First-principles data

[HISS] H interstitial near the amorphous La2O3/amorphous SiO2 interface, 3.0 Å from interface 2 in a-La2O3, coordinated by 1 La and 1 O in the +1 charge state and by 3 La in the -1 charge state (remark: one site in one model; shallow levels aren't counted; its depth differs with its charge): stable charge with the Fermi level at the VBM of amorphous La2O3 = 1 e, stable charge with the Fermi level at the CBM of amorphous La2O3 = -1 e